DFT results

O vacancy with added NH near the interface of SiO2 on the polar faces of 4H-SiC, d = 0.9 Å into a-SiO$_2$ from interface 1, 4H-SiC(0001) Si face / a-SiO$_2$ / DFT (r2SCAN) (remark: one site in one model; shallow levels aren't counted) / equilibrium defect charge for any Fermi-level position in the band gap of 4H-SiC 0.00 e